Calculations on Rh$_{2}$NaSb$_{2}$ (I4/mmm) with r²SCAN yield an energy of formation of -0.46 eV/atom.
Calculations on Cs3TeI (R3c) with HSE yield a computed least direct gap of 2.16 eV.
With r2SCAN+rVV10, we obtain for Cs2ZnCl2F2 (Cmcm) a net moment of 0.00 μB/atom.
Calculations on Ti$_{2}$Sc$_{2}$B$_{5}$C (Cmcm) with r²SCAN yield a volume of 10.3 Å³/atom.
Calculations on MgS$_{2}$O$_{6}$ (R$\bar{3}$) with GGA-PBE yield a volume of 14.0 Å³/atom.
With GGA-PBE, we obtain for HfSbNS (P2$_{1}$/m) an energy of formation of -1.01 eV/atom.
Calculations on orthorhombic MnNdO$_{3}$ with r2SCAN+U+rVV10 yield a density of 6.88 g/cm³, an energy above competing phases of -60 meV/atom and a states at Fermi level of 0.03 per eV per atom.
With r²SCAN, we obtain for Al$_{4}$LaCsSi$_{4}$ (P$\bar{3}$m1) a volume of 24.4 Å³/atom.